Calculated properties

r²SCAN gives Sc5Cu2Ga5 in C2/m a states at the Fermi level of 0.42 per eV per atom.
r²SCAN predicts that ordered Ta0.5Nb0.5Ir in P4/mmm has a states at the Fermi level of 0.73 per eV per atom.
r²SCAN predicts that Ca2NiIr3As4 in P-4m2 has a states at the Fermi level of 0.43 per eV per atom.
r²SCAN predicts that VRuAs in Pnma has a states at the Fermi level of 0.14 per eV per atom.
r²SCAN predicts that HoPtGe in Pnma has a states at the Fermi level of 0.38 per eV per atom.
r²SCAN predicts that Y3AlGe3 in Cmcm has a states at the Fermi level of 0.48 per eV per atom.
r²SCAN predicts that SrMgPt2Sn in I-4m2 has a states at the Fermi level of 0.43 per eV per atom.
r²SCAN+rVV10 gives YbSe4Br6 in P-1 a states at the Fermi level of 0.49 per eV per atom.